Calculated properties

formula  space group  system  method  result
hafnium diantimonide (HfSb2)  P4/nmm, tetragonal  [110]–[001] shear strain: +6.75%  rMS-RPBEl  density of states within about 0.2 eV of the Fermi level 0.326 states/eV per atom; energy relative to the unstrained cell 9.563 meV/atom; shear stress 2.080 GPa
ScZnAg2  P4mm  -  r²SCAN  density of states within about 0.2 eV of the Fermi level 0.591 states/eV per atom; mean Fermi velocity 4.304 10⁵ m/s; Drude plasma energy (mean over directions) 4.703 eV; Drude plasma energy (in the basal plane) 4.735 eV; Drude plasma energy (along c) 4.638 eV; resistivity times mean free path, ρλ (mean over directions) 11.87 10⁻¹⁶ Ω m²
Cd5SSe2Te2  R3m, rhombohedral  -  GGA-PBEsol  density of states within about 0.2 eV of the Fermi level 0.227 states/eV per atom
Ge3SiSn4  Pmm2, orthorhombic  [001]–[100] shear strain: +2.25%  GGA-PBEsol  density of states within about 0.2 eV of the Fermi level 0.131 states/eV per atom; energy relative to the unstrained cell 1.449 meV/atom; shear stress 0.752 GPa